First-principles data

compound; space group; functional; remark; result
Ga4CdAs4S; R3m, no. 160; r²SCAN+rVV10; the crystal is unstable; energy given off on taking up solid Mg 1.90 eV per Mg atom
lithium plutonium arsenide (LiPuAs2); P21/m, no. 11; DFT-r2SCAN; -; "energy given off on taking up solid Mg 1.47 eV per Mg atom; mass that the first step takes up as Mg 6.1 %"
Mn-Fe-Al compound Mn4Fe3Al; Immm, no. 71; DFT-r2SCAN; the crystal is unstable; energy given off on taking up solid Mg 0.14 eV per Mg atom
La9In3O2; P-3m1; DFT-r2SCAN; the crystal is unstable; energy given off on taking up solid Mg 0.36 eV per Mg atom
Y-Mg-In compound YMgIn2; I-42m, no. 121; DFT-r2SCAN; the crystal is unstable; energy given off on taking up solid Mg 0.02 eV per Mg atom
LiPd4Zn8; I4/mmm; DFT-r2SCAN; the crystal is unstable; energy given off on taking up solid Mg 0.72 eV per Mg atom
ScHf5N6; C2/m; DFT-r2SCAN; -; "energy given off on taking up solid Mg 0.00 eV per Mg atom; mass that the first step takes up as Mg 0.0 %"
Th-Co-Tl compound Th2Co2Tl; Cmmm, no. 65; DFT-r2SCAN; -; "energy given off on taking up solid Mg 0.01 eV per Mg atom; mass that the first step takes up as Mg 8.4 %"
Zr2GeTe; R3m, no. 160; DFT-r2SCAN; the crystal is unstable; energy given off on taking up solid Mg 1.18 eV per Mg atom
Ga4AlAs5; R3m; r²SCAN+rVV10; -; "energy given off on taking up solid Mg 0.71 eV per Mg atom; mass that the first step takes up as Mg 21.4 %"
lanthanum aluminum antimonide (La2AlSb4); P-4m2, no. 115; r²SCAN+rVV10; the crystal is unstable; energy given off on taking up solid Mg 1.19 eV per Mg atom
hafnium titanium nitride (Hf2TiN3); P-3m1, no. 164; DFT-r2SCAN; the crystal is unstable; energy given off on taking up solid Mg 0.96 eV per Mg atom